DFT results

With r2SCAN+rVV10, we obtain for the reaction O-H* + HfCp(NMe2)3 → O-Hf(C5H5)(NMe2)2* + HNMe2 (HfCp(NMe2)3 = (cyclopentadienyl)tris(dimethylamido)hafnium) at a full inhibitor layer of pivalic acid (bound by tBuCOOH + OH* → C5H9O2* + H2O; 2.8 per nm²), less one molecule per cell, on amorphous SiO$_2$ surface with an OH density of 4.1 nm⁻² (1.45 nm² cell) (remark: an unconfirmed saddle; one patch of a glass that a learned potential made; the slab has a lower form) a Bader charge of the reacting O atom at the transition state of -1.59 e, a Bader charge of the reacting H atom at the transition state of 0.50 e, a Bader charge of the reacting Hf atom at the transition state of 2.35 e and a Bader charge of the reacting N atom at the transition state of -1.20 e.
With r2SCAN+rVV10, we obtain for the reaction aniline → NHPh* + H* (by N-H scission) on bare amorphous Al$_2$O$_3$ surface (1.11 nm² cell) (remark: one patch of a glass that a learned potential made) a Bader charge of the reacting O atom at the transition state of -1.57 e, a Bader charge of the reacting Al atom at the transition state of 2.56 e, a Bader charge of the reacting N atom at the transition state of -1.43 e and a Bader charge of the reacting H atom at the transition state of 0.54 e.